First-principles data

Within DFT (r2SCAN), a Si vacancy with added H near the interface of Si4O5N2 on Si(001) (1.0 Å into the Si from interface 1) (remark: one site in one model; the defect moves or rebonds away from this site; not checked against measurements) is found to have an energy released on binding a free H atom, with the defect in charge state 0 both before and after of 3.17 eV and a H detachment energy to a free atom (electron chemical potential at the Si conduction band bottom, positive if bound) of 3.17 eV.
C on O's site with added H near the interface of amorphous HfO2 on amorphous InGaZnO4 (3.1 Å into the amorphous InGaZnO4 from interface 1) was studied in hybrid DFT (HSE06) (remark: one site in one model; includes a wider rearrangement of the stack; the passivant doesn't stay bonded at the defect; not checked against measurements), where its energy released on binding a free H atom, with the defect in charge state -1 both before and after equals 4.28 eV.
As on Si's site with added H near the HfO2/SiO2/Si0.75Ge0.25(001) interface, with Si0.75Ge0.25 strained to Si (3.1 Å into the Si0.75Ge0.25 from interface 1, the upper (001) face of Si0.75Ge0.25 against SiO2) was studied in DFT (r2SCAN) (remark: one site in one model; the passivant doesn't stay bonded at the defect; not checked against measurements), where its hydrogen binding energy referenced to the free atom (Fermi energy at the Si0.75Ge0.25 valence-band maximum, positive if favourable) equals 1.31 eV, its energy gain on capture of a neutral H atom from vacuum (Fermi level at the centre of the Si0.75Ge0.25 gap, positive if exothermic) equals 1.60 eV and its Eb vs. free H atom (EF = Ec of Si0.75Ge0.25, > 0 if bound) equals 1.88 eV.
Within HISS, the nitrogen vacancy with an added hydrogen atom near the interface of Si3N4 deposited on the polar faces of GaN (5.1 Å into the amorphous Si3N4 from interface 1, the Ga face, (0001), of GaN against Si3N4) (remark: one site in one model; includes a wider rearrangement of the stack; the passivant doesn't stay bonded at the defect; its rebonding leaves an atom further out short of a bond; its depth differs with its charge; not checked against measurements) is found to have an energy released on binding a free H atom, with the defect in charge state +1 both before and after of 3.42 eV, an energy released on binding a free H atom, with the defect in charge state 0 both before and after of 2.79 eV, an energy gain on capture of a neutral H atom from vacuum (Fermi level at the centre of the GaN gap, positive if exothermic) of 3.83 eV and an Eb vs. free H atom (EF = Ec of GaN, > 0 if bound) of 2.32 eV.
Within HISS, O-site C complexed with added H near the boundary between amorphous Al2O3 and the (001) face of bixbyite In2O3 (0.4 Å into the amorphous Al2O3 from interface 1) (remark: one site in one model; not checked against measurements) is found to have an energy released on binding a free H atom, with the defect in charge state -1 both before and after of 4.32 eV and an energy cost of removing the bound H as a free atom with EF at the conduction band edge of bixbyite-phase In2O3 of 3.86 eV.
the B_Si–H complex near the Si(001)/HfO2 interface (3.1 Å into the Si from interface 1, the upper (001) face of Si against HfO2) was studied in HISS (remark: one site in one model; not checked against measurements), where its energy released on binding a free H atom, with the defect in charge state -1 both before and after equals 1.07 eV.
Within HISS, S on Si's site with added H near the interface of pseudomorphic Si0.75Ge0.25 on Si(001) (3.3 Å into the Si0.75Ge0.25 from interface 1) (remark: one site in one model; not checked against measurements) is found to have an energy released on binding a free H atom, with the defect in charge state +1 both before and after of 2.65 eV, a hydrogen binding energy referenced to the free atom (Fermi energy at the Si0.75Ge0.25 valence-band maximum, positive if favourable) of 2.30 eV, an energy gain on capture of a neutral H atom from vacuum (Fermi level at the centre of the Si0.75Ge0.25 gap, positive if exothermic) of 2.65 eV and an Eb vs. free H atom (EF = Ec of Si0.75Ge0.25, > 0 if bound) of 2.50 eV.
a near-interface O dangling-bond defect (O bonded to two Al) with additional H in a-Al2O3/monolayer MoS2 (1.3 Å into the amorphous Al2O3 from interface 1) was studied in HSE06+D3(BJ) (remark: one site in one model; the defect moves or rebonds away from this site; a lower structure may be missing; not checked against measurements), where its binding energy (positive if bound) relative to a free H atom, Fermi level at mid-gap of monolayer MoS2 equals 4.42 eV and its binding energy of H relative to the free atom (positive = bound), Fermi energy at the conduction band edge of monolayer MoS2 equals 3.36 eV.